1. ZnRh₂Ba₂ [C2/c, #15]: PET-MAD-S 1.6 (machine-learned potential) (remark: without LO-TO splitting) top zone-centre optical mode 194 cm-1
2. Au₅Co [P4/mmm, #123]: EAM (force field) (remark: without LO-TO splitting) top zone-centre optical mode 202 cm-1
3. YAg₂NaCl₆ [R3, #146]: MACE-MPA-0 (machine-learned potential) (remark: without LO-TO splitting) top zone-centre optical mode 247 cm-1
4. Ga₂MoHf₂ [P4/mbm, #127]: PET-OMAD-S (machine-learned potential) (remark: without LO-TO splitting) top zone-centre optical mode 280 cm-1